DFT results

Within PBEsol, the V_Se^{0} defect (site 1 of 3) in a sheet of ordered GeS0.5Se1.5 (36-atom cell) is found to have a near-Fermi-level density of states (DOS, window half-width ≈ 0.4 eV) of 0.217 states/eV per atom.

Within r²SCAN, Y2Al3SnSi in Cm is found to have a near-Fermi-level density of states (DOS, window half-width ≈ 0.4 eV) of 0.282 states/eV per atom.

The Ti_Al^{0} defect (next to 8 Al and 4 Ti) in r-Al2Ti (24-atom cell) was studied in PBE, where its near-Fermi-level density of states (DOS, window half-width ≈ 0.4 eV) equals 0.587 states/eV per atom.

The I_Se defect (next to 3 Ta) in hexagonal WTaSe4 in P-6m2 (1 in 16) was studied in rev-vdW-DF2, where its near-Fermi-level density of states (DOS, window half-width ≈ 0.4 eV) equals 0.264 states/eV per atom.